3C-carborundum, V_C, 3C polytype, charge +1, spin 1/2, about Cs symmetry
functional: r2SCAN on HSE06 geometries
total net spin on carbon atoms: 0.29 electrons
total net spin on silicon atoms: 0.71 electrons

diamond cubic Si [Fd-3m], Sn on Si's site next to interstitial C, charge +1, spin 1/2, about Cs symmetry
functional: r2SCAN on HSE06 geometries
remark: sensitive to the k-mesh
total net spin on carbon atoms: 0.52 electrons
total net spin on silicon atoms: 0.48 electrons
total net spin on tin atoms: 0.00 electrons

low quartz (silicon(IV) oxide), (C_Si + C_O) complex, charge -1, spin 1/2, about C1 symmetry
functional: r2SCAN on HSE06 geometries
remark: this charge is never the stable one
total net spin on carbon atoms: 0.82 electrons
total net spin on oxygen atoms: 0.15 electrons
total net spin on silicon atoms: 0.03 electrons

cubic diamond (carbon), O_C, charge +1, spin 1/2, about C3v symmetry
functional: hybrid DFT (HSE06)
total net spin on carbon atoms: 0.92 electrons
total net spin on oxygen atoms: 0.08 electrons

beta-trisilicon tetranitride, (O_N + C_Si) complex, charge -2, spin 1/2, on the N site with 3 Si at a mean 1.74 Å, about C1 symmetry
functional: DD-PBE0 on HSE06 geometries
total net spin on carbon atoms: 0.70 electrons
total net spin on nitrogen atoms: 0.18 electrons
total net spin on oxygen atoms: 0.03 electrons
total net spin on silicon atoms: 0.09 electrons

monoclinic ZrO2 [P21/c], interstitial C, charge -1, spin 1/2, about C1 symmetry
functional: DD-PBE0 on HSE06 geometries
remark: this charge is never the stable one
total net spin on carbon atoms: 0.56 electrons
total net spin on oxygen atoms: 0.30 electrons
total net spin on zirconium atoms: 0.14 electrons

ferroelectric orthorhombic hafnium(IV) oxide, (V_O + C_O) complex, charge -1, spin 1/2, on the O site with 3 Hf at a mean 2.10 Å and the O site with 4 Hf at a mean 2.18 Å, about C1 symmetry
functional: DD-PBE0 on HSE06 geometries
remark: this charge is never the stable one; the electron may be partly the host's own
total net spin on carbon atoms: 0.07 electrons
total net spin on hafnium atoms: 0.63 electrons
total net spin on oxygen atoms: 0.30 electrons